Crystal  Symmetry  Case  Method  Remark  Result
interstitial hydrogen near the interface between amorphous HfO2 and the underlying amorphous In3GaZn2O8  -  0.6 Å inside a-HfO2 from interface 1, coordinated by 1 O (q = +1) or by 2 Hf and 1 Zn (q = -1)  r²SCAN  one site in one model; shallow levels aren't counted  stable charge across the gap of amorphous In3GaZn2O8 1 e
bare AlN(10-10) surface  -  Cl atom (bonded to Al of the surface) of reacted BCl3 (split into BCl2 (on Al and N) and Cl (on Al)), adsorbed at a surface density of 1.08 × 10¹⁴ per cm²  r2SCAN on r2SCAN+rVV10 geometries  other products may be lower  Bader charge of Cl (ground state) -0.84 e; Bader charge of Cl (with the core hole, counting its charge) -0.01 e; adsorbate's gain of Bader electrons with the core hole (which overstates the charge transfer) 0.15
pyrite-type PtSb2  #205  r2SCAN-optimized geometry  GGA-PBEsol  it has a gap, or nearly one, in some functional, so may be no metal  product ρλ of resistivity and mean free path (constant mean free path) 141 ×10⁻¹⁶ Ω m²
otherwise H-covered 4H-SiC(0001) with bilayer steps  -  reaction Br* + H* → HBr(g) (recombinative desorption) at an atom of a step's edge and the lower terrace's nearest (C-Br and Si-H), 2.62 nm² cell  r2SCAN+rVV10  not checked against measurements; a state with two lone dangling bonds may have a lower, spin-polarized form  reaction energy (to the separated products) 2.57 eV
a-Al2O3 with a surface OH coverage of 7.2 per nm²  -  reaction O-H* + Ru(EtCp)2 → O-Ru(EtCp)* + EtCpH (Ru(EtCp)2 = bis(ethylcyclopentadienyl)ruthenium) at a full inhibitor layer of (dimethylamino)trimethylsilane (bound by SiMe3(NMe2) + H* → SiC3H9* + C2H7N; 2.7 per nm²), less one molecule per cell,, 1.11 nm² surface unit cell, gas-phase pressure of 10 Pa  transition-state theory on optB88-vdW//r2SCAN+rVV10  not checked against measurements; one patch of a glass that a learned potential made; the slab has a lower form; with estimated vibrations  Arrhenius activation energy of desorption of the gaseous product (250 °C) 1.21 eV; log10 of the rate constant of desorption of the gaseous product in s⁻¹ (250 °C) 8.5
gaseous Rh(MeCp)  -  name: (methylcyclopentadienyl)rhodium  ωB97M-V//ωB97X-D3(BJ)  -  Rh 5s share of the extra electron's orbital in the relaxed anion 84 %; share of the extra electron's orbital in the relaxed anion that lies outside the free atoms' occupied shells 12 %; root-mean-square radius of the extra electron's orbital in the relaxed anion 2.5 Å
gas-phase dissociative ionization e⁻ + 4-MeC6H4NH2 → C6H6N⁺ (SMILES Nc1cc[c]cc1) + CH3 + 2 e⁻  -  parent molecule: 4-methylaniline  B2GP-PLYP-D3(BJ)//ωB97X-D3(BJ)  this method's mean absolute error is over its lab check's limit  thermochemical threshold energy at 0 K 12.06 eV
rhodium in place of an tantalum atom in amorphous Cu50Ta50  -  site-averaged  r²SCAN  this method missed its lab check; a learned potential made the glass; only 2 sites gave a value; sites were chosen for an easy hop of the host's atom  activation energy of the vacancy hop relative to Ta's own (barrier difference less binding) 0.82 eV